Relaxed structures from a DFT study of interstitial O near the interface of SiO2 on Si0.5Ge0.5(001) strained to Si

They can include metastable forms and reference structures, such as a clean host or a free molecule. Learned potentials proposed many of the starting structures, and made any amorphous part.

A periodic cell (Ge88H12O139Si178, charge -1, net moment 1 μB), relaxed in HSE06:
417
Lattice="10.8886 10.8886 0 -10.8886 10.8886 0 0.5626 0.159 30.5215" pbc="T T T"
O -8.023 8.157 0.141
O 2.864 8.157 0.162
O -2.516 2.67 0.28
O -2.517 13.557 0.275
Si 1.7 7.079 0.615
Si -6.949 9.314 0.632
Si 4.4 15.041 0.625
Si 1.7 17.967 0.593
Si 3.933 9.316 0.654
Si -9.559 12.104 0.707
Si 1.321 12.11 0.719
Si -6.469 15.036 0.654
Si -3.376 7.334 0.783
Si -1.744 9.1 0.756
Si -3.6 12.42 0.777
Si 7.286 12.428 0.788
Si -3.376 18.231 0.778
Si -1.739 19.996 0.75
Si -1.443 3.778 0.866
Si -1.446 14.671 0.852
Si 2.823 5.399 1.886
Ge -5.261 8.22 1.945
Si 2.818 16.291 1.876
Si -2.573 5.487 2.027
Ge 0.135 8.223 1.979
Ge 5.628 8.219 1.95
Si -8.074 10.862 2.015
Si 2.803 10.862 2.027
Ge 5.707 13.677 2.05
Si -2.574 16.38 2.018
Ge 0.139 19.112 1.966
Si -2.593 10.815 2.127
Si 8.294 10.817 2.13
Ge -5.169 13.663 2.063
Ge 0.12 2.616 2.173
Ge 0.126 13.53 2.169
Ge -6.673 6.765 3.316
Ge 4.218 6.765 3.324
Si 1.551 4.067 3.389
Ge -1.169 6.784 3.447
Si -9.394 9.537 3.43
Si 1.492 9.536 3.444
Ge -6.672 12.264 3.373
Ge 4.215 12.269 3.368
Si 1.551 14.97 3.39
Ge -1.168 17.677 3.438
Si -3.877 4.144 3.476
Si -3.999 9.545 3.481
Si 6.89 9.544 3.483
Si -3.868 15.035 3.475
Ge -1.246 12.158 3.556
Ge 9.635 12.151 3.57
Si -8.009 8.168 4.749
Ge 0.191 5.38 4.848
Si -2.579 8.188 4.802
Si 2.881 8.166 4.759
Si -7.998 13.644 4.802
Si 2.886 13.645 4.796
Ge -5.32 16.316 4.837
Ge 0.19 16.28 4.846
Ge 5.564 16.318 4.835
Si -2.579 19.074 4.801
Si -2.569 2.756 4.859
Ge 0.157 10.807 4.93
Ge -5.344 10.888 4.869
Ge 5.543 10.891 4.867
Si -2.561 13.646 4.852
Ge 0.159 21.686 4.93
Si -1.216 4.059 6.249
Ge -3.905 6.812 6.226
Ge 1.583 6.794 6.222
Si -6.725 9.504 6.21
Si 4.166 9.507 6.215
Ge -9.33 12.253 6.233
Ge -3.913 12.271 6.246
Ge 1.56 12.257 6.236
Si -6.684 14.968 6.235
Si -1.214 14.952 6.239
Si 4.196 14.966 6.228
Ge -3.903 17.698 6.23
Ge 1.581 17.692 6.218
Si -1.268 9.487 6.267
Ge 6.972 12.266 6.253
Si -1.269 20.368 6.27
Si -2.571 5.398 7.617
Ge -5.31 8.205 7.625
Ge 0.157 8.163 7.629
Ge 5.581 8.204 7.63
Si -8.031 10.837 7.63
Si 2.86 10.839 7.636
Si -2.581 10.861 7.644
Ge -5.295 13.652 7.649
Ge 5.582 13.652 7.645
Si -2.566 16.28 7.617
Si 2.885 16.299 7.642
Ge 0.153 19.046 7.636
Ge 0.161 2.732 7.661
Si 2.889 5.409 7.653
Si 8.306 10.854 7.65
Ge 0.158 13.63 7.654
Si 1.562 4.061 9.046
Ge -1.228 6.767 9.022
Si -3.928 9.539 9.033
Si 1.528 9.507 9.04
Si 6.963 9.53 9.046
Ge -6.691 12.235 9.01
Ge 4.197 12.237 9.021
Si -3.884 14.966 9.046
Si 1.547 14.967 9.037
Si 6.989 14.97 9.037
Ge -1.227 17.642 9.03
Si 1.522 20.398 9.035
Ge 4.219 6.803 9.067
Ge -1.245 12.244 9.063
Ge 9.646 12.228 9.07
Ge 4.22 17.682 9.055
Ge 0.165 5.385 10.431
Si -2.586 8.166 10.382
Ge -5.308 10.884 10.436
Si -7.993 13.609 10.44
Si 2.882 13.634 10.423
Si -2.583 19.036 10.391
Si 2.861 19.071 10.437
Si 2.86 8.191 10.466
Ge 0.158 10.844 10.452
Ge 5.578 10.878 10.45
Si -2.579 13.635 10.481
Si 8.295 13.635 10.455
Ge -5.257 16.294 10.459
Ge 0.162 16.269 10.459
Ge 5.633 16.301 10.467
Ge 0.162 21.722 10.471
Si -1.231 4.073 11.828
Si -6.7 9.545 11.807
Si -1.284 9.494 11.778
Si 9.615 9.459 11.792
Ge 1.575 12.245 11.836
Si -6.639 14.935 11.834
Si 4.216 14.956 11.83
Ge 1.557 6.747 11.862
Ge -3.853 6.808 11.873
Si 4.187 9.559 11.854
Ge -9.302 12.222 11.861
Ge -3.964 12.28 11.888
Ge 6.937 12.277 11.884
Si -1.223 14.959 11.882
Ge -3.869 17.684 11.874
Ge 1.553 17.666 11.861
Ge 0.168 2.751 13.198
Si 2.939 5.349 13.241
Ge 0.078 8.144 13.166
Ge -5.293 8.24 13.187
Ge 5.584 8.216 13.213
Si -2.645 10.79 13.173
Si 8.254 10.77 13.16
Ge 0.185 13.606 13.248
Ge 0.084 19.015 13.224
Si -2.499 5.417 13.279
Si -7.963 10.838 13.287
Si 2.896 10.902 13.299
Ge 5.534 13.674 13.337
Si -2.54 16.294 13.304
Si 2.933 16.287 13.251
Ge -5.323 13.672 13.377
Ge 9.671 12.104 14.445
Si 1.482 9.465 14.501
Ge -1.271 12.134 14.504
Si 1.624 3.996 14.618
Ge 4.261 6.784 14.619
Si 1.611 14.94 14.635
Ge 4.28 17.733 14.618
Si 1.492 20.349 14.55
Ge -1.196 6.815 14.745
Si -3.952 9.521 14.667
Si 6.936 9.523 14.658
Si -3.88 15.034 14.745
Si 7.003 15.028 14.662
Ge -6.719 12.264 14.795
Ge 4.19 12.267 14.836
Ge -1.237 17.673 14.759
Si 0.077 10.715 15.836
Si 8.312 13.464 15.791
Si 2.775 8.129 15.867
Si -10.573 10.97 15.858
Ge 0.362 5.436 15.987
Si -2.517 13.536 15.961
Si 2.817 19.052 15.962
Ge -5.049 5.694 16.096
Si -2.613 8.21 16.085
Si 8.341 8.301 16.084
O -9.421 12.079 16.103
Ge 0.263 16.258 16.06
Si 2.579 2.525 16.211
Ge 5.712 5.605 16.164
Ge 5.616 10.825 16.191
Ge -5.242 10.886 16.161
Si 3.026 13.869 16.222
O 1.084 11.768 16.581
Si -1.04 3.794 16.953
Si 4.064 4.263 17.241
Si -0.805 14.496 17.222
Si 3.914 9.517 17.33
Si -6.886 9.601 17.344
Si -1.401 9.717 17.339
Si 9.605 9.886 17.323
Si 4.254 15.481 17.346
Si -3.529 12.021 17.438
Si 7.343 12.048 17.374
Si 1.846 17.45 17.372
Ge 6.921 7.192 17.721
Si 0.804 12.891 17.713
O 2.298 13.539 17.709
O 2.093 2.691 17.825
Ge -3.938 7.152 17.782
H -1.822 4.625 17.885
O 3.068 5.425 17.932
O -2.416 10.895 17.891
O 8.498 10.988 17.868
O 3.092 16.518 17.889
H 3.006 10.5 17.982
H -7.814 10.561 18.009
Si 1.476 5.645 18.127
Si 0.601 3.012 18.371
O -5.882 14.588 18.469
O -0.784 8.932 18.643
H -1.239 14.908 18.569
O 5.055 14.882 18.632
O -0.804 19.887 18.624
O 6.863 12.937 18.654
O 1.105 18.05 18.693
O 1.126 7.072 18.814
O -3.963 12.835 18.788
Si 5.303 8.531 18.88
Si -5.54 8.553 18.891
O 0.864 4.469 19.107
O 0.338 12.114 19.054
O 0.081 1.759 19.255
Si -4.583 14.234 19.329
Si 6.345 14.279 19.386
O -3.417 15.377 19.354
O -1.336 17.332 19.391
Si -0.26 18.556 19.38
Si -0.222 7.664 19.483
O -3.336 4.464 19.552
O -1.319 6.47 19.561
Si -2.915 16.919 19.599
Si -2.884 6.029 19.699
O -4.935 9.845 19.732
O 5.852 9.837 19.747
O 4.754 7.483 20.028
O -6.113 7.539 20.059
Si 0.042 12.162 20.634
Si -0.134 1.343 20.787
O -5.109 14.041 20.837
O 0.205 8.199 20.946
O 5.831 13.894 20.852
O 0.109 19.009 20.889
O -1.544 12.092 21.002
O 9.168 12.106 21.122
O 0.532 21.667 21.089
Si -5.232 10.424 21.217
Si 5.534 10.371 21.246
O 0.657 13.546 21.161
O -3.133 17.185 21.207
O -3.183 6.379 21.272
O 0.722 10.836 21.285
O 4.551 11.648 21.319
O -6.22 11.695 21.27
O 3.191 2.924 21.537
O 3.245 13.893 21.515
O 0.543 2.509 21.642
Si 4.538 7.614 21.627
Si -6.32 7.701 21.658
Si 4.677 13.208 21.73
Si -6.201 13.251 21.715
O -3.833 10.903 21.843
Si -0.053 20.33 21.796
Si 0.074 9.486 21.902
O 6.918 10.833 21.923
O 1.58 15.901 21.895
O 3.03 7.15 21.968
O 4.811 9.159 22.046
O 3.039 18.198 21.995
O -5.949 9.231 22.056
O -1.512 9.733 22.132
O 9.252 9.667 22.071
Si -2.28 11.155 22.11
Si 1.769 14.283 22.057
O 1.537 4.878 22.152
Si 8.475 11.081 22.17
Si 1.794 3.268 22.294
O -5.384 6.718 22.524
O 5.553 6.689 22.469
Si -3.893 6.135 22.704
Si -3.841 17.002 22.653
Si 2.307 17.015 22.813
Si 2.34 6.044 22.917
O -3.941 4.567 23.13
O -3.885 15.451 23.14
O -5.681 13.453 23.241
O 0.706 20.115 23.2
O 0.802 9.201 23.307
O 5.189 13.409 23.256
O 8.686 11.707 23.634
O -2.129 11.843 23.556
O 1.498 13.762 23.558
O 3.428 16.178 23.626
O 3.527 5.271 23.693
O 1.794 2.719 23.805
O -3.121 17.851 23.836
O -3.18 6.954 23.906
O 1.304 17.66 23.893
O 1.411 6.755 24.019
Si -4.672 14.394 24.086
Si 6.178 14.387 24.082
H 1.94 14.174 24.304
Si 0.65 19.044 24.403
H 2.237 3.212 24.5
Si 0.678 8.111 24.484
O -0.858 7.764 24.748
O -0.862 18.727 24.804
O -3.676 13.438 24.92
O 7.2 13.461 24.919
Si -2.784 12.096 24.997
Si 8.059 12.099 25.052
O 5.301 15.233 25.148
Si 3.899 16.019 25.147
Si 3.977 5.121 25.219
Si -2.284 7.231 25.219
O -5.506 15.233 25.194
Si -2.292 18.14 25.194
O -3.682 10.805 25.434
O 7.129 10.854 25.539
O 1.414 19.634 25.68
O 1.325 8.692 25.825
O 2.723 15.117 25.815
O 4.055 17.463 25.831
O 2.801 4.222 25.889
O 4.103 6.567 25.898
O -2.113 5.836 26.038
O -1.562 12.344 26.025
O 9.306 12.375 26.042
O -2.126 16.744 26.016
O -2.914 8.376 26.186
O 7.915 8.378 26.15
O -5.434 8.829 26.22
O 5.41 8.856 26.292
Si -3.994 9.56 26.429
H 2.867 10.608 26.418
H -8.019 10.671 26.417
Si 6.862 9.563 26.479
O 0.779 2.699 26.705
O 0.781 13.555 26.682
Si -6.344 7.67 26.913
Si -8.73 9.485 26.905
Si 4.543 7.672 26.989
Si 2.148 9.46 26.979
Si -0.723 13.131 27.148
Si 2.052 14.447 27.12
Si -0.722 2.254 27.165
Si 2.058 3.568 27.165
O -1.505 3.636 27.519
Si -1.886 5.215 27.513
O -7.65 8.415 27.516
O -1.502 14.523 27.471
Si -1.888 16.103 27.482
O 3.22 8.385 27.59
O 3.171 13.519 27.817
O -3.971 10.186 27.929
O -7.741 13.512 27.885
O 5.345 15.047 27.921
O -5.576 15.069 27.95
O -5.492 6.844 28.027
O 6.93 10.144 27.996
O 1.073 20.84 28.016
O 1.645 4.776 28.136
O 5.413 6.862 28.099
O 1.112 9.993 28.101
O 1.639 15.639 28.114
O -0.673 6.051 28.217
O -0.668 16.932 28.186
O -3.264 5.403 28.329
O -5.474 12.368 28.283
O 5.417 12.351 28.28
O -3.261 16.275 28.313
O -0.551 12.082 28.379
O 10.353 12.074 28.375
Si 4.608 13.728 28.52
Si -6.288 13.735 28.55
Si -4.835 16.356 28.627
Si 6.041 16.358 28.597
Si -4.712 11.132 29.012
Si 6.173 11.125 29.037
Si 0.599 5.543 29.089
Si 0.118 10.782 29.097
Si 11.032 10.762 29.061
Si 0.6 16.421 29.064
O -0.979 9.744 29.697
O 9.932 9.749 29.695
O 1.426 6.725 29.812
O -5.778 10.226 29.831
O 1.434 17.599 29.788
H -3.102 7.247 29.877
O 5.093 10.24 29.855
H -3.101 18.144 29.871
O -3.622 11.799 29.99
O 7.26 11.806 30.006
O 0.018 4.489 30.15
O -6.448 14.046 30.129
O 4.422 14.054 30.096
O 0.007 15.377 30.129
H 2.499 13.111 30.218
O -5.069 16.26 30.232
O 5.775 16.281 30.199
H 2.497 2.277 30.255
O -9.896 11.214 30.352
O 0.905 11.243 30.425

A periodic cell (Ge88H12O139Si178, charge -2), relaxed in HSE06:
417
Lattice="10.8886 10.8886 0 -10.8886 10.8886 0 0.5626 0.159 30.5215" pbc="T T T"
O -8.023 8.158 0.137
O 2.864 8.157 0.16
O -2.515 2.67 0.278
O -2.517 13.557 0.273
Si 1.699 7.079 0.615
Si -6.948 9.314 0.631
Si 4.401 15.042 0.625
Si 1.699 17.968 0.592
Si 3.932 9.316 0.655
Si -9.559 12.107 0.704
Si 1.321 12.111 0.719
Si -6.471 15.037 0.653
Si -3.375 7.336 0.784
Si -1.743 9.102 0.757
Si -3.601 12.421 0.777
Si 7.287 12.428 0.788
Si -3.376 18.233 0.78
Si -1.738 19.998 0.751
Si -1.444 3.778 0.867
Si -1.448 14.673 0.853
Si 2.823 5.399 1.887
Ge -5.261 8.221 1.945
Si 2.819 16.293 1.875
Si -2.572 5.488 2.027
Ge 0.136 8.224 1.98
Ge 5.628 8.22 1.952
Si -8.074 10.864 2.011
Si 2.803 10.863 2.027
Ge 5.707 13.678 2.05
Si -2.574 16.381 2.019
Ge 0.14 19.113 1.967
Si -2.592 10.817 2.127
Si 8.295 10.818 2.131
Ge -5.169 13.665 2.063
Ge 0.121 2.617 2.173
Ge 0.125 13.532 2.169
Ge -6.672 6.766 3.316
Ge 4.218 6.765 3.326
Si 1.551 4.068 3.391
Ge -1.167 6.785 3.449
Si -9.391 9.54 3.429
Si 1.493 9.537 3.446
Ge -6.671 12.265 3.373
Ge 4.216 12.269 3.369
Si 1.552 14.972 3.391
Ge -1.166 17.678 3.439
Si -3.875 4.145 3.476
Si -3.998 9.546 3.481
Si 6.891 9.545 3.485
Si -3.868 15.036 3.476
Ge -1.246 12.159 3.557
Ge 9.636 12.152 3.571
Si -8.006 8.172 4.749
Si -2.577 8.19 4.804
Si 2.882 8.168 4.761
Si -7.996 13.646 4.804
Si 2.888 13.647 4.796
Ge -5.318 16.317 4.84
Ge 0.193 16.282 4.848
Ge 5.567 16.32 4.836
Si -2.577 19.075 4.804
Si -2.566 2.759 4.861
Ge 0.194 5.383 4.851
Ge 0.158 10.809 4.931
Ge -5.341 10.89 4.871
Ge 5.546 10.893 4.87
Si -2.561 13.647 4.853
Ge 0.162 21.689 4.931
Ge -3.902 6.813 6.229
Ge 1.586 6.796 6.227
Si -6.721 9.506 6.214
Si 4.169 9.508 6.218
Ge -9.328 12.256 6.237
Ge -3.911 12.272 6.25
Ge 1.563 12.258 6.238
Si -6.683 14.969 6.238
Si -1.212 14.953 6.241
Si 4.199 14.968 6.228
Ge -3.901 17.7 6.234
Ge 1.585 17.697 6.219
Si -1.212 4.061 6.252
Si -1.264 9.487 6.269
Ge 6.976 12.269 6.256
Si -1.265 20.37 6.27
Si -2.566 5.401 7.621
Ge -5.304 8.207 7.63
Ge 0.16 8.166 7.634
Ge 5.583 8.205 7.635
Si -8.026 10.84 7.634
Si 2.863 10.841 7.639
Si -2.577 10.863 7.647
Ge 5.585 13.655 7.647
Si -2.564 16.281 7.62
Si 2.89 16.304 7.641
Ge 0.156 19.048 7.639
Ge 0.165 2.735 7.667
Si 2.894 5.412 7.658
Si 8.312 10.855 7.651
Ge 0.161 13.63 7.656
Ge -5.293 13.654 7.654
Ge -1.222 6.768 9.028
Si -3.92 9.539 9.039
Si 1.535 9.507 9.047
Si 6.969 9.533 9.046
Ge -6.689 12.239 9.018
Ge 4.201 12.239 9.022
Si 1.551 14.972 9.034
Si 6.995 14.972 9.039
Ge -1.226 17.644 9.032
Si 1.527 20.401 9.038
Si 1.565 4.066 9.052
Ge 4.221 6.805 9.075
Ge -1.239 12.242 9.068
Ge 9.651 12.23 9.074
Si -3.883 14.97 9.052
Ge 4.227 17.681 9.058
Ge 0.176 5.394 10.441
Si -2.574 8.17 10.391
Ge -5.302 10.886 10.44
Ge 5.584 10.879 10.448
Si -7.988 13.617 10.45
Si 2.884 13.64 10.419
Si -2.584 19.033 10.394
Si 2.866 19.072 10.438
Si 2.865 8.193 10.478
Ge 0.166 10.845 10.459
Si -2.575 13.635 10.482
Si 8.301 13.638 10.46
Ge -5.254 16.296 10.469
Ge 0.163 16.268 10.459
Ge 5.643 16.303 10.473
Ge 0.169 21.725 10.476
Si -1.222 4.075 11.83
Si -6.694 9.544 11.81
Si -1.265 9.487 11.793
Ge 1.59 12.248 11.835
Si -6.643 14.948 11.849
Si 4.224 14.954 11.829
Si -1.271 20.347 11.789
Ge -3.839 6.807 11.88
Ge 1.562 6.753 11.882
Si 4.202 9.565 11.856
Ge -9.298 12.228 11.87
Ge -3.958 12.281 11.892
Ge 6.941 12.278 11.884
Si -1.222 14.959 11.885
Ge -3.876 17.695 11.885
Ge 1.556 17.665 11.859
Ge 0.177 2.762 13.21
Ge -5.284 8.24 13.19
Ge 0.118 8.176 13.201
Ge 5.57 8.206 13.232
Si -2.634 10.791 13.173
Si 8.258 10.767 13.158
Ge 0.188 13.601 13.244
Si 2.938 16.285 13.248
Ge 0.085 19.012 13.221
Si -2.476 5.423 13.29
Si 2.96 5.377 13.271
Si -7.956 10.838 13.29
Si 2.9 10.902 13.296
Ge 5.539 13.674 13.343
Si -2.545 16.293 13.304
Ge -5.317 13.677 13.377
Ge 9.67 12.107 14.437
Si 1.579 9.439 14.543
Ge -1.256 12.125 14.51
Si 1.492 20.347 14.545
Si 1.633 4.009 14.628
Si 1.616 14.935 14.63
Ge 4.285 17.732 14.616
Ge 4.188 6.881 14.673
Si -3.936 9.518 14.669
Si 6.934 9.528 14.652
Si 7.016 15.025 14.658
Ge -1.157 6.811 14.756
Ge -6.707 12.264 14.797
Ge 4.204 12.252 14.838
Si -3.89 15.044 14.754
Ge -1.239 17.674 14.757
Si 0.117 10.695 15.815
Si -10.577 10.969 15.848
Si 8.293 13.439 15.793
Ge 0.357 5.409 16.03
Si 2.545 7.955 16.04
Si -2.514 13.536 15.954
Ge 0.267 16.257 16.049
Si 2.82 19.052 15.956
Ge 5.675 5.63 16.139
Ge -5.045 5.686 16.09
Si -2.593 8.201 16.081
Si 8.333 8.299 16.081
O -9.409 12.066 16.073
Si 2.583 2.521 16.208
Ge 5.595 10.786 16.21
Ge -5.225 10.885 16.163
Si 3.031 13.858 16.215
O 1.085 11.779 16.572
Si -1.052 3.754 16.949
Si 4.069 4.253 17.241
Si -0.803 14.498 17.213
Si 3.854 9.453 17.26
Si -6.879 9.602 17.337
Si -1.364 9.701 17.328
Si 9.6 9.885 17.318
Si 4.252 15.476 17.337
Si -3.498 12.01 17.44
Si 7.319 12.024 17.364
Si 1.847 17.449 17.364
Ge 6.901 7.191 17.712
Si 0.805 12.894 17.705
O 2.298 13.545 17.706
O 2.089 2.653 17.82
Ge -3.936 7.15 17.771
H -1.827 4.56 17.91
O -2.381 10.883 17.881
O 8.492 10.981 17.867
O 3.095 16.518 17.882
O 3.077 5.368 17.997
H 3.036 10.481 17.97
H -7.806 10.561 18.004
Si 1.482 5.616 18.149
Si 0.596 2.982 18.362
O -5.844 14.544 18.43
O -0.76 8.906 18.637
O 6.853 12.928 18.646
H -1.233 14.918 18.56
O 5.046 14.877 18.628
O -0.799 19.891 18.623
O 1.106 18.047 18.687
Si 5.263 8.539 18.842
O -3.92 12.816 18.801
O 1.135 7.014 18.898
Si -5.537 8.548 18.883
O 0.857 4.424 19.117
O 0.338 12.12 19.05
O 0.089 1.722 19.252
Si -4.559 14.217 19.316
Si 6.336 14.268 19.377
O -3.405 15.371 19.356
O -1.339 17.334 19.383
Si -0.261 18.554 19.37
Si -0.221 7.64 19.495
O -3.352 4.459 19.558
O -1.333 6.458 19.564
Si -2.921 16.923 19.584
Si -2.896 6.022 19.691
O -4.933 9.84 19.731
O 5.823 9.839 19.724
O 4.748 7.483 20.011
O -6.116 7.539 20.056
Si 0.034 12.158 20.626
Si -0.133 1.329 20.784
O 5.821 13.884 20.846
O -5.106 14.036 20.821
O 0.109 18.999 20.886
O 0.171 8.189 20.967
O -1.554 12.089 20.994
O 9.169 12.095 21.12
O 0.532 21.656 21.102
Si -5.239 10.424 21.21
Si 5.523 10.363 21.225
O 0.645 13.539 21.169
O -3.132 17.184 21.199
O -3.199 6.381 21.265
O 0.707 10.83 21.279
O 4.539 11.639 21.325
O -6.227 11.695 21.261
O 3.191 2.929 21.526
O 3.235 13.885 21.517
O 0.54 2.498 21.641
Si 4.535 7.61 21.605
Si -6.326 7.703 21.652
Si 4.67 13.199 21.725
Si -6.202 13.253 21.699
O -3.844 10.906 21.846
Si -0.058 20.318 21.794
Si 0.057 9.486 21.905
O 6.912 10.824 21.899
O 1.576 15.895 21.892
O 3.026 7.15 21.957
O 4.81 9.152 22.037
O 3.033 18.195 21.993
O 1.53 4.875 22.146
O -5.961 9.234 22.052
O 9.245 9.654 22.068
Si -2.291 11.162 22.107
Si 1.761 14.277 22.056
O -1.526 9.742 22.15
Si 8.467 11.068 22.157
Si 1.79 3.266 22.28
O -5.393 6.725 22.53
O 5.546 6.681 22.453
Si -3.847 17.001 22.639
Si -3.902 6.137 22.697
Si 2.304 17.009 22.807
Si 2.333 6.045 22.902
O -3.951 4.57 23.125
O -3.886 15.452 23.135
O -5.683 13.455 23.228
O 0.696 20.102 23.203
O 0.793 9.211 23.311
O 5.182 13.407 23.252
O -2.142 11.864 23.548
O 8.671 11.69 23.626
O 1.491 13.766 23.562
O 3.426 16.174 23.622
O 3.517 5.275 23.687
O 1.798 2.72 23.795
O -3.132 17.85 23.831
O -3.184 6.951 23.903
O 1.302 17.648 23.894
O 1.403 6.757 24.006
Si -4.679 14.396 24.077
Si 6.172 14.386 24.073
H 1.941 14.18 24.302
Si 0.644 19.03 24.402
H 2.24 3.218 24.485
Si 0.673 8.11 24.478
O -0.862 7.763 24.747
O -0.867 18.709 24.806
O -3.689 13.442 24.924
O 7.199 13.461 24.908
Si -2.791 12.104 24.992
Si 8.055 12.097 25.042
O 5.297 15.228 25.146
Si 3.898 16.018 25.142
Si 3.97 5.125 25.21
Si -2.288 7.23 25.213
O -5.515 15.236 25.185
Si -2.304 18.136 25.188
O -3.683 10.808 25.43
O 7.122 10.86 25.543
O 1.406 19.62 25.682
O 1.324 8.682 25.823
O 2.721 15.123 25.817
O 4.059 17.464 25.824
O 2.795 4.227 25.885
O 4.098 6.57 25.893
O -2.117 5.836 26.035
O -1.566 12.349 26.019
O 9.306 12.377 26.028
O -2.144 16.741 26.015
O 7.91 8.38 26.143
O -2.919 8.376 26.181
O -5.436 8.833 26.219
O 5.406 8.858 26.291
Si -3.994 9.563 26.425
H 2.863 10.603 26.413
H -8.026 10.661 26.405
Si 6.858 9.565 26.477
O 0.778 2.698 26.703
O 0.78 13.557 26.682
Si -6.344 7.67 26.908
Si -8.735 9.477 26.9
Si 4.54 7.671 26.985
Si 2.144 9.455 26.975
Si -0.725 13.132 27.144
Si 2.052 14.449 27.12
Si -0.725 2.252 27.155
Si 2.057 3.569 27.16
O -1.507 3.634 27.512
Si -1.887 5.214 27.509
O -7.652 8.411 27.512
O -1.504 14.524 27.469
Si -1.891 16.103 27.48
O 3.218 8.383 27.59
O 3.172 13.519 27.814
O -3.969 10.189 27.925
O -7.739 13.513 27.877
O 5.347 15.046 27.919
O -5.572 15.067 27.946
O -5.491 6.843 28.022
O 6.927 10.141 27.996
O 1.072 20.838 28.013
O 1.644 4.773 28.135
O 5.414 6.861 28.092
O 1.108 9.99 28.096
O 1.64 15.638 28.118
O -0.672 6.049 28.212
O -0.667 16.932 28.177
O -3.263 5.402 28.327
O 5.417 12.35 28.28
O -5.475 12.368 28.281
O -3.259 16.274 28.319
O -0.554 12.08 28.372
O 10.347 12.068 28.363
Si -6.288 13.736 28.547
Si 4.609 13.727 28.519
Si -4.836 16.356 28.625
Si 6.042 16.357 28.595
Si -4.711 11.132 29.011
Si 6.173 11.124 29.037
Si 0.598 5.542 29.088
Si 0.117 10.783 29.094
Si 11.03 10.762 29.056
Si 0.598 16.423 29.063
O -0.979 9.746 29.697
O 9.932 9.748 29.694
O 1.426 6.723 29.811
O -5.776 10.224 29.826
O 1.432 17.602 29.786
H -3.101 7.25 29.876
O 5.092 10.241 29.855
H -3.101 18.147 29.872
O -3.622 11.801 29.988
O 7.261 11.806 30.004
O 0.015 4.489 30.147
O -6.449 14.049 30.125
O 4.422 14.056 30.093
O 0 15.382 30.126
H 2.501 13.114 30.22
O -5.074 16.263 30.23
O 5.775 16.282 30.196
H 2.494 2.281 30.252
O -9.897 11.22 30.344
O 0.908 11.247 30.416
